Calculated properties

1. ZrSn₂S₂Se₄ (P3m1, trigonal): HSE06+D3(BJ) elastic stiffness constant C13 15.32 GPa, elastic stiffness constant C33 45.28 GPa, elastic stiffness constant C44 13.77 GPa, polycrystalline Poisson's ratio ν (Hill average) 0.237
2. CoNiCu₂ (I4̄m2, tetragonal): WC average DOS within approximately ±0.2 eV of the Fermi level 1.263 states/eV per atom, ⟨v_F⟩ 2.087 10⁵ m/s, spin polarisation near the Fermi level -72.67 %, largest local spin magnetic moment μ_spin 1.589 Bohr magnetons
3. WPt3 (I4/mmm): r2SCAN cell volume per atom 15.2 Å³/atom
4. InAl5P6 (P3m1): r2SCAN volumetric mass density 2.821 g/cm³, average nearest-neighbor distance 2.387 Å, a 3.913 Å, c 19.33 Å, average distance from the P site to the atoms in its nearest-neighbour shell 2.398 Å